adsorbate-free wurtzite-type ZnO(10-10), surface O atom (bonded to 3 Zn, and to Si of the adsorbate; 0.1 Å below the adsorbate-free surface's top heavy atom) beside reacted Si2H6 (split into H4Si2 (on O and Zn) and 2 × H (on Zn)), coverage 0.75 × 10¹⁴ cm⁻²; PBEsol ΔSCF on r2SCAN+rVV10 geometries (remark: its lab check passed, but had no case like this; other products may be lower); core-level O 1s binding energy (from the vacuum level of the adsorbate-free surface, calibrated to one measured line): 536.63 eV; core-level O 1s binding-energy shift (relative to the substrate's own line): 1.02 eV
α-cristobalite SiO2(101) with 4.9 single silanols per nm², surface O atom (bonded to Si, and to Hf of the adsorbate; 0.3 Å below the adsorbate-free surface's top heavy atom) beside the adsorbed product of the step O-Hf(NEtMe)3* + AcOH → O-Hf(NEtMe)2(OAc)* + HNEtMe (earlier: Hf(NEtMe)4 binds at O-H and loses NEtMe as HNEtMe), coverage 0.61 per nm²; PBEsol ΔSCF on r2SCAN+rVV10 geometries (remark: its lab check passed, but had no case like this; the product may have lower forms); core-level O 1s binding energy (from the vacuum level of the adsorbate-free surface, calibrated to one measured line): 536.33 eV; core-level O 1s binding-energy shift (relative to the substrate's own line): -1.61 eV
hydroxylated monoclinic HfO2(-111), with 2.3 terminal OH and 2.3 bridging OH per nm², surface O atom (bonded to H and Hf, and to Ga of the adsorbate; 0.1 Å above the adsorbate-free surface's top heavy atom) beside the adsorbed product of the step O-GaEt2* + H2O → O-GaEt(OH)* + C2H6 (earlier: GaEt3 binds at O-H and loses Et as C2H6), coverage 0.76 per nm²; r2SCAN ΔSCF on r2SCAN+rVV10 geometries (remark: its lab check passed, but had no case like this; the product may have lower forms); core-level O 1s binding energy (from the vacuum level of the adsorbate-free surface, calibrated to one measured line): 537.36 eV; core-level O 1s binding-energy shift (relative to the substrate's own line): 2.16 eV; initial-state part of the O 1s shift (relative to the substrate's own line): 1.06 eV; final-state (screening) part of the O 1s shift (relative to the substrate's own line): 1.10 eV
non-crystalline Ta2O5 carrying 4.7 OH per nm² of surface, O atom (in C7H12NOZr; bonded to H and Zr; accepting an H bond from O) of the adsorbed product of the step O-Zr(C5H5)(NMe2)2* + H2O → O-Zr(C5H5)(NMe2)(OH)* + HNMe2 (earlier: ZrCp(NMe2)3 binds at O-H and loses NMe2 as HNMe2), coverage 0.79 × 10¹⁴ cm⁻²; PBEsol ΔSCF on r2SCAN+rVV10 geometries (remark: its lab check passed, but had no case like this; one small patch, and a learned potential made the glass; the surface is metastable, as it has a lower form; the product may have lower forms); core-level O 1s binding energy (from the vacuum level of the adsorbate-free surface, calibrated to one measured line): 536.53 eV; core-level O 1s binding-energy shift (relative to the substrate's own line): 1.19 eV
clean anatase TiO2(101), O atom (bonded to C, and to Ti of the surface; one of 2 alike) of intact adsorbed Mo(CO)6, coverage 0.86 × 10¹⁴ cm⁻²; HSE06 ΔSCF on r2SCAN+rVV10 geometries (remark: its lab check passed, but had no case like this); core-level O 1s binding energy (from the vacuum level of the adsorbate-free surface, calibrated to one measured line): 539.50 eV; core-level O 1s binding-energy shift (relative to the substrate's own line): 3.86 eV
hydroxylated MgO(111), with 13.1 bridging OH per nm², surface O atom (bonded to H and Mg, and to Si of the adsorbate; donating an H bond to O; 0.7 Å above the adsorbate-free surface's top heavy atom) beside intact adsorbed SiH2Cl2, coverage 1.09 per nm²; r2SCAN ΔSCF on r2SCAN+rVV10 geometries (remark: its lab check passed, but had no case like this; at best metastable, as a reacted form is lower; a bond of the surface opens); core-level O 1s binding energy (from the vacuum level of the adsorbate-free surface, calibrated to one measured line): 535.46 eV; core-level O 1s binding-energy shift (relative to the substrate's own line): 3.23 eV; initial-state part of the O 1s shift (relative to the substrate's own line): 2.85 eV; final-state (screening) part of the O 1s shift (relative to the substrate's own line): 0.38 eV
(0001)-oriented α-Al2O3 with its surface hydroxylated to 15.3 bridging OH per nm², O atom (in C4H10AlO4; bonded to O and Al) of the adsorbed product of the step O-AlMe(OiPr)* + O3 → O-Al(OiPr)(OOOMe)* (earlier: AlMe2(OiPr) monomer binds at O-H and loses Me as CH4), coverage 0.73 × 10¹⁴ cm⁻²; r2SCAN ΔSCF on r2SCAN+rVV10 geometries (remark: its lab check passed, but had no case like this; the product may have lower forms); core-level O 1s binding energy (from the vacuum level of the adsorbate-free surface, calibrated to one measured line): 536.29 eV; core-level O 1s binding-energy shift (relative to the substrate's own line): 2.05 eV; initial-state part of the O 1s shift (relative to the substrate's own line): 1.83 eV; final-state (screening) part of the O 1s shift (relative to the substrate's own line): 0.22 eV
bare Cu(111), O atom (bonded to C and Sn, and to 2 Cu of the surface) of intact adsorbed Sn(OMe)4, coverage 1.14 per nm²; PBEsol ΔSCF on r2SCAN+rVV10 geometries (remark: its lab check passed, but had no case like this; partly dissociated, with a bond stretched by over 18%); core-level O 1s binding energy (from the Fermi level, calibrated to one measured line): 530.75 eV
bare Ir(111), O atom (bonded to C and Ti) of intact adsorbed Ti(OiPr)4, coverage 0.63 per nm²; RPBE ΔSCF on r2SCAN+rVV10 geometries (remark: its lab check passed, but had no case like this; a charge-transfer final state, so the main line may lie higher); core-level O 1s binding energy (from the Fermi level, calibrated to one measured line): 531.29 eV
Mo(110) (clean surface), O atom (bonded to C and Si, and to Mo of the surface; one of 3 alike) of intact adsorbed Si(nPr)(OMe)3, coverage 0.65 × 10¹⁴ cm⁻²; r2SCAN ΔSCF on r2SCAN+rVV10 geometries (remark: its lab check passed, but had no case like this; at best metastable, as a reacted form is lower); core-level O 1s binding energy (from the Fermi level, calibrated to one measured line): 533.52 eV
non-crystalline InGaZnO4 carrying 6.9 OH per nm² of surface, surface O atom (bonded to Ga and In, and to Sn of the adsorbate; 0.3 Å below the adsorbate-free surface's top heavy atom) beside the adsorbed product of the step O-Sn(NMe2)3* + H2O → O-Sn(NMe2)2(OH)* + HNMe2 (earlier: Sn(NMe2)4 binds at O-H and loses NMe2 as HNMe2), coverage 0.86 × 10¹⁴ cm⁻²; HSE06 ΔSCF on r2SCAN+rVV10 geometries (remark: its lab check passed, but had no case like this; one small patch, and a learned potential made the glass; the surface is metastable, as it has a lower form; the product may have lower forms); core-level O 1s binding energy (from the vacuum level of the adsorbate-free surface, calibrated to one measured line): 534.91 eV; core-level O 1s binding-energy shift (relative to the substrate's own line): 0.37 eV
monoclinic ZrO2(010) slab contacted on both sides by TiN(001), O atom (bonded to 2 Zr at 1.92 to 2.07 Å and 1 Ti at 2.07 Å; 3.3 Å from the defect's centre; 2.0 Å into the monoclinic ZrO2(010) from the electrode's outer plane) at Cl on O's site (2.3 Å into the monoclinic ZrO2(010) from the electrode's outer plane) in a stack; r2SCAN ΔSCF (remark: atoms' shifts narrowly missed their lab check; one small model of the interface; the stack has a lower, rebuilt form; includes a wider rearrangement of the stack; the stack's own moments are left out; the oxide's binding energies are probably too high); core-level O 1s binding energy (from the Fermi level, calibrated to one measured line): 531.04 eV
bare, unpassivated (10-10) AlN, O atom (bonded to N, and to Al of the surface) of intact adsorbed N2O, coverage 1.08 × 10¹⁴ cm⁻²; HSE06 ΔSCF on r2SCAN+rVV10 geometries (remark: its lab check passed, but had no case like this); core-level O 1s binding energy (from the vacuum level of the adsorbate-free surface, calibrated to one measured line): 536.44 eV
Ta(110) (clean surface), O atom (in CH2O; bonded to C, and to 2 Ta of the surface) of the adsorbed product of the step OMe* → H2C=O* + H* (earlier: OMe is adsorbed alone), coverage 0.81 × 10¹⁴ cm⁻²; PBEsol ΔSCF on r2SCAN+rVV10 geometries (remark: the product may have lower forms); core-level O 1s binding energy (from the Fermi level, calibrated to one measured line): 531.69 eV
Si0.5Ge0.5(100)-p(2×2) (clean, asymmetric-dimer model), O atom (bonded to 2 Si of the surface) of reacted N2O (split into N2 (with no bond to the surface) and O (on Si)), coverage 0.82 × 10¹⁴ cm⁻²; HSE06 ΔSCF on r2SCAN+rVV10 geometries (remark: one random arrangement of the alloy; other products may be lower); core-level O 1s binding energy (from the vacuum level of the adsorbate-free surface, calibrated to one measured line): 536.01 eV
bare, unpassivated (110) In0.5Ga0.5As, O atom (bonded to H and C) of intact adsorbed acetic acid, coverage 0.69 × 10¹⁴ cm⁻²; r2SCAN ΔSCF on r2SCAN+rVV10 geometries (remark: its lab check passed, but had no case like this; the alloy is an ordered stand-in; less sure, as electrons probably drifted into a level that the hole pulls down); core-level O 1s binding energy (from the vacuum level of the adsorbate-free surface, calibrated to one measured line): 538.77 eV
Ru(0001) (clean surface), O atom (bonded to C and Hf) of intact adsorbed Hf(OtBu)4, coverage 0.63 × 10¹⁴ cm⁻²; RPBE ΔSCF on r2SCAN+rVV10 geometries (remark: its lab check passed, but had no case like this); core-level O 1s binding energy (from the Fermi level, calibrated to one measured line): 530.83 eV
hydroxylated monoclinic ZrO2(-111), with 4.5 bridging OH per nm², surface O atom (bonded to 2 Zr, and to O of the adsorbate; 0.3 Å below the adsorbate-free surface's top heavy atom) beside adsorbed atomic O, coverage 0.75 per nm²; r2SCAN ΔSCF on r2SCAN+rVV10 geometries (remark: its lab check passed, but had no case like this; a bond of the surface opens; less sure, as electrons probably drifted into a level that the hole pulls down); core-level O 1s binding energy (from the vacuum level of the adsorbate-free surface, calibrated to one measured line): 536.58 eV; core-level O 1s binding-energy shift (relative to the substrate's own line): 1.92 eV; final-state (screening) part of the O 1s shift (relative to the substrate's own line): 0.17 eV
Si(100)-(2×1):H with H–Si–Si–H dimers, O atom (in C2HCoO2; bonded to C; one of 2 alike) of the adsorbed product of the step Si-H* + CoCp(CO)2 → Si-Co(CO)2* + CpH, coverage 0.85 × 10¹⁴ cm⁻²; PBEsol ΔSCF on r2SCAN+rVV10 geometries (remark: its lab check passed, but had no case like this; the product may have lower forms); core-level O 1s binding energy (from the vacuum level of the adsorbate-free surface, calibrated to one measured line): 537.23 eV
Pt(111) (clean surface), O atom (bonded to Mo, and to Pt of the surface) of intact adsorbed MoO2Cl2, coverage 0.94 × 10¹⁴ cm⁻²; RPBE ΔSCF on r2SCAN+rVV10 geometries (remark: its lab check passed, but had no case like this; partly dissociated, with a bond stretched by over 18%); core-level O 1s binding energy (from the Fermi level, calibrated to one measured line): 529.83 eV
hydroxylated hexagonal La2O3(0001) with a surface OH concentration of 10.0 × 10¹⁴ cm⁻², surface O atom (bonded to H and 2 La; 0.2 Å above the adsorbate-free surface's top heavy atom) beside reacted XeF2 (split into Xe (with no bond to the surface) and 2 × F (on La)), coverage 0.83 × 10¹⁴ cm⁻²; r2SCAN ΔSCF on r2SCAN+rVV10 geometries (remark: its lab check passed, but had no case like this; one of several forms of this termination; the surface is metastable, as it has a lower form; other products may be lower; a little less sure, as it converged slowly); core-level O 1s binding energy (from the vacuum level of the adsorbate-free surface, calibrated to one measured line): 534.10 eV
clean Ge(100)-p(2×2) with buckled dimers, O atom (bonded to C, and to Ge of the surface) of intact adsorbed EtCOOH, coverage 0.78 × 10¹⁴ cm⁻²; r2SCAN ΔSCF on r2SCAN+rVV10 geometries (remark: less sure, as electrons probably drifted into a level that the hole pulls down); core-level O 1s binding energy (from the vacuum level of the adsorbate-free surface, calibrated to one measured line): 537.86 eV
bare, unpassivated (10-10) GaN, O atom (bonded to H and C, and to Ga of the surface; donating an H bond to N) of intact adsorbed iPrOH, coverage 1.01 × 10¹⁴ cm⁻²; PBEsol ΔSCF on r2SCAN+rVV10 geometries (remark: its lab check passed, but had no case like this; at best metastable, as a reacted form is lower); core-level O 1s binding energy (from the vacuum level of the adsorbate-free surface, calibrated to one measured line): 537.56 eV
bare, unpassivated (110) InAs, O atom (in OH; bonded to H, and to In of the surface) of the adsorbed product of the step H2O → OH* + H* (H2O dissociates at a bond to H), coverage 0.64 × 10¹⁴ cm⁻²; r2SCAN ΔSCF on r2SCAN+rVV10 geometries (remark: its lab check passed, but had no case like this; the product may have lower forms); core-level O 1s binding energy (from the vacuum level of the adsorbate-free surface, calibrated to one measured line): 534.47 eV
amorphous SiO2 between TaN(001) electrodes with 4.0 more O per nm², O atom (bonded to 1 Si at 1.66 Å and 1 Ta at 1.92 Å with an angle of 141°; 2.7 Å from the defect's centre; 2.2 Å into the amorphous SiO2 from the electrode's outer plane) at interstitial N (2.0 Å into the amorphous SiO2 from the electrode's outer plane) in a stack; r2SCAN ΔSCF (remark: atoms' shifts narrowly missed their lab check; one small model of the interface; atoms move off their sites; the oxide's binding energies are probably too high); core-level O 1s binding energy (from the Fermi level, calibrated to one measured line): 530.59 eV
amorphous SiO2 between W(110) electrodes with 1.8 more O per nm², O atom (bonded to 2 Si at 1.63 Å and 1 La at 2.71 Å; bonded to the added La; 4.5 Å into the amorphous SiO2 from the electrode's outer plane) at La on Si's site (3.0 Å into the amorphous SiO2 from the electrode's outer plane) in a stack; r2SCAN ΔSCF (remark: atoms' shifts narrowly missed their lab check; one small model of the interface; the stack has a lower, rebuilt form; includes a wider rearrangement of the stack; atoms move off their sites; the oxide's binding energies are probably too high); core-level O 1s binding energy (from the Fermi level, calibrated to one measured line): 533.50 eV
adsorbate-free Y2O3(111) in the bixbyite structure, O atom (bonded to Mo) of intact adsorbed MoO2Cl2, coverage 0.52 × 10¹⁴ cm⁻²; HSE06 ΔSCF on r2SCAN+rVV10 geometries (remark: its lab check passed, but had no case like this; partly dissociated, with a bond stretched by over 18%; at best metastable, as a reacted form is lower; less sure, as electrons probably drifted into a level that the hole pulls down); core-level O 1s binding energy (from the vacuum level of the adsorbate-free surface, calibrated to one measured line): 536.28 eV; core-level O 1s binding-energy shift (relative to the substrate's own line): 2.53 eV
W(110), with half a layer of O in threefold hollows (2×1), surface O atom (bonded to 3 W, and to Mo of the adsorbate; 0.1 Å above the adsorbate-free surface's top heavy atom) beside reacted Mo(CO)6 (split into C5MoO5 (on O) and CO (on W)), coverage 0.88 per nm²; r2SCAN ΔSCF on r2SCAN+rVV10 geometries (remark: its lab check passed, but had no case like this; other products may be lower); core-level O 1s binding energy (from the Fermi level, calibrated to one measured line): 531.05 eV
fully NH-covered TiN(111), with NH on the N sites that continue the bulk lattice, O atom (bonded to 2 O, and to Ti of the surface) of intact adsorbed O3, coverage 1.08 × 10¹⁴ cm⁻²; r2SCAN ΔSCF on r2SCAN+rVV10 geometries (remark: its lab check passed, but had no case like this; an idealized termination; at best metastable, as a reacted form is lower; a bond of the surface opens); core-level O 1s binding energy (from the Fermi level, calibrated to one measured line): 534.06 eV
amorphous Al2O3 between Mo(110) electrodes with 6.2 more O per nm², added O atom (bonded to 1 Al at 1.86 Å and 3 Mo at 2.08 to 2.19 Å; 1.1 Å outside the electrode's outer plane) at interstitial O (1.1 Å outside the electrode's outer plane) in a stack; PBEsol ΔSCF on r2SCAN geometries (remark: atoms' shifts narrowly missed their lab check; one small model of the interface; the stack has a lower, rebuilt form; the oxide's binding energies are probably too high); core-level O 1s binding energy (from the Fermi level, calibrated to one measured line): 530.96 eV
orthorhombic Hf0.5Zr0.5O2 capacitor with TiN(111) electrodes and an excess of 5.6 oxygen atoms per nm², added O atom (bonded to 6 Ti at 2.22 to 2.25 Å; 3.5 Å into the electrode from the electrode's outer plane that the polarization points towards) at O on N's site (3.5 Å into the electrode from the electrode's outer plane that the polarization points towards) in a stack; r2SCAN ΔSCF (remark: atoms' shifts narrowly missed their lab check; one small model of the interface; the oxide has a head-to-head domain wall); core-level O 1s binding energy (from the Fermi level, calibrated to one measured line): 531.26 eV
W(001)/orthorhombic Hf0.5Zr0.5O2/W(001) stack with 6.0 extra O atoms per nm², O atom (bonded to 2 W at 2.02 to 2.12 Å, 1 Zr at 2.17 Å and 1 La at 2.49 Å; bonded to the added La; 1.4 Å outside the electrode's outer plane that the polarization points towards) at La on Zr's site (2.7 Å into the orthorhombic Hf0.5Zr0.5O2 from the electrode's outer plane that the polarization points towards) in a stack; r2SCAN ΔSCF (remark: atoms' shifts narrowly missed their lab check; one small model of the interface; the stack has a lower, rebuilt form; includes a wider rearrangement of the stack; the oxide's binding energies are probably too high); core-level O 1s binding energy (from the Fermi level, calibrated to one measured line): 530.54 eV